Formula & System & Theory & Remark & Percentage change from bulk in the separation of cation layers 1 and 2 (labelled from the positively polarised face) [%] & Percentage change from bulk in the separation of cation layers 2 and 3 (labelled from the positively polarised face) [%] & Percentage change from bulk in the separation of cation layers 3 and 4 (labelled from the positively polarised face) [%] & Percentage change from bulk in the separation of cation layers 4 and 5 (labelled from the positively polarised face) [%] & Percentage change from bulk in the separation of cation layers 5 and 6 (labelled from the positively polarised face) [%] & Percentage change from bulk in the separation of cation layers 6 and 7 (labelled from the positively polarised face) [%] \\
\hline
substrate-free Hf$_{0.5}$Zr$_{0.5}$O$_{2}$ film with a thickness of 8 cation layers, cut parallel to the (001) plane of the polar Pca21 crystal & c-axis bulk polarization, alternating hafnium and zirconium planes, uncovered surfaces, face polarity assigned as cut & r2SCAN+rVV10 & this method missed its lab check; the film left that phase as it relaxed, and what it became depends on the search & 7.7 & 4.0 & 4.5 & 4.4 & 4.6 & 4.0 \\